Calculated properties

1. tetragonal Ge1 Hf1 O4 in #125: SevenNet-0 (machine-learned potential) C44 42.98 GPa, Poisson's ratio from the Hill-averaged bulk and shear moduli 0.365, speed of sound (longitudinal, polycrystalline) 6.282 km/s, polycrystalline shear wave velocity 2.895 km/s, Debye temperature (elastic) 444.5 K